Simulation summary

Within PBEsol, a neutral Si antisite on the P site (Si_{P}) in BN4PSi (R3) (49-atom cell) is found to have a calculated largest E_g near the Fermi energy of 4.129 eV and a calculated HOMO-LUMO gap of 0.000 eV.
AlInP2 (Pm) was studied in HSE06, where its calculated largest E_g near the Fermi energy equals 2.253 eV and its calculated HOMO-LUMO gap equals 2.253 eV. Experimentally, Al0.5In0.5P (alloy, F-43m) has a smallest direct gap of 2.61 eV (film, 6e+17 carriers per cm³, p-type cladding layer in laser structure, photoreflectance).